rev-vdW-DF2 predicts that an ordered monolayer of the phosphonic acid C12H11O3P (R-PO(OH)2 → RPO3H* + H*, R = biphenyl-4-yl, H* on a surface anion) on clean monoclinic HfO2(-111) (molecular coverage 2.29 nm⁻², 1 per periodic cell) (remark: not checked against measurements) has a per-molecule reaction energy ΔEr (from the uncoated surface and gaseous reactant, ΔEr < 0 favorable) of -3.91 eV and a reaction energy per unit area relative to the uncoated surface and gas-phase molecules (negative = favorable) of -8.9 eV/nm².
optB88-vdW on rev-vdW-DF2 geometries predicts that an ordered monolayer of the sulfonic acid C12H26O3S (R-SO3H → RSO3* + ½ H2, R = dodecyl) on unmodified cobalt (0001) (molecular coverage 3.17 nm⁻², 1 per periodic cell) (remark: not checked against measurements) has a per-molecule reaction energy ΔEr (from the uncoated surface and gaseous reactant, ΔEr < 0 favorable) of -2.65 eV.